With r²SCAN, we obtain for an O atom (bonded to 1 In, 1 Ga and 2 Zn at 1.84 to 2.12 Å) in amorphous indium gallium zinc oxide with an atomic ratio of In:Ga:Zn = 5:1:3 (melt-quench model no. 4, without defects) (remark: such values missed their lab check; a learned potential made the glass) a quadrupole coupling C_Q of ¹⁷O of -2.48 MHz and a field-gradient asymmetry η of 0.84.